[r2SCAN meta-GGA] orthorhombic CsPtSn2 (Cmcm, no. 63): interband contribution to ε2 at 3 eV = 8.2, interband contribution to ε2 at 5 eV = 4.6
[r2SCAN+rVV10] rhombohedral Pt3AuBi8 (R-3, no. 148): interband contribution to ε2 at 3 eV = 15, interband contribution to ε2 at 5 eV = 6.4
[r2SCAN meta-GGA] tetragonal BaSrIn (I4mm, no. 107): interband contribution to ε2 at 0.5 eV = 39, interband contribution to ε2 at 0.75 eV = 42, interband contribution to ε2 at 1 eV = 25, interband contribution to ε2 at 1.25 eV = 21, interband contribution to ε2 at 1.5 eV = 14, interband contribution to ε2 at 2 eV = 8.0
[r2SCAN meta-GGA] Hf6AgAs2 (P-62m): interband contribution to ε2 at 3 eV = 14, interband contribution to ε2 at 5 eV = 12